DFT results

When Mn₄Pd₅In intermetallic (space group Pmmm) is calculated with r2SCAN, the field gradient Vzz (In) is 0.66 ×10²¹ V/m², the field gradient's asymmetry (In) is 0.59, the quadrupole coupling size (In) is 12.4 MHz and the highest NQR line (In) is 2.01 MHz.

We ran r2SCAN on Tl2Mn2TiS6 (space group C2/m) and found that its field gradient Vzz (Tl) is -11.7 ×10²¹ V/m², its field gradient's asymmetry (Tl) is 0.08, its field gradient Vzz (Mn) is 0.36 ×10²¹ V/m², its field gradient's asymmetry (Mn) is 0.72, its quadrupole coupling size (Mn) is 2.86 MHz and its highest NQR line (Mn) is 0.794 MHz.

When lithium yttrium manganese sulfide (LiY₂MnS₅) (space group Cmc2₁) is calculated with r2SCAN, the field gradient Vzz (Li) is -0.031 ×10²¹ V/m², the field gradient's asymmetry (Li) is 0.28, the quadrupole coupling size (Li) is 0.030 MHz, the highest NQR line (Li) is 0.015 MHz, the field gradient Vzz (Mn) is 3.10 ×10²¹ V/m² and the field gradient's asymmetry (Mn) is 0.22.

We ran r2SCAN+U on strontium silver nickel fluoride (SrAg₂NiF₆) (space group P2₁/c) and found that its field gradient Vzz (Ni) is -1.24 ×10²¹ V/m², its field gradient's asymmetry (Ni) is 0.76, its quadrupole coupling size (Ni) is 4.85 MHz and its highest NQR line (Ni) is 2.65 MHz.

We ran r2SCAN on strontium palladium oxide (Sr₂PdO₃) (space group Immm) and found that its field gradient Vzz (Sr) is -0.98 ×10²¹ V/m², its field gradient's asymmetry (Sr) is 0.91, its quadrupole coupling size (Sr) is 7.26 MHz and its highest NQR line (Sr) is 1.12 MHz.

We ran r2SCAN on zinc gallium arsenide (ZnGa₃As₄) (space group I4̄2m) and found that its field gradient Vzz (Zn) is -0.15 ×10²¹ V/m², its field gradient's asymmetry (Zn) is 0.00, its quadrupole coupling size (Zn) is 0.431 MHz, its highest NQR line (Zn) is 0.129 MHz, its field gradient Vzz (As) is -5.33 ×10²¹ V/m² and its field gradient's asymmetry (As) is 0.07.

When ordered RbCaSb₀.₅P₀.₅ (space group P4mm) is calculated with r2SCAN+rVV10, the field gradient Vzz (Ca) is -2.16 ×10²¹ V/m², the field gradient's asymmetry (Ca) is 0.83, the quadrupole coupling size (Ca) is 2.13 MHz, the highest NQR line (Ca) is 0.423 MHz, the field gradient Vzz (Sb) is 7.22 ×10²¹ V/m² and the field gradient's asymmetry (Sb) is 0.00.

When Ag₂PbP₂O₇ (space group P1̄) is calculated with r2SCAN, the field gradient Vzz (Pb) is -13.8 ×10²¹ V/m² and the field gradient's asymmetry (Pb) is 0.47.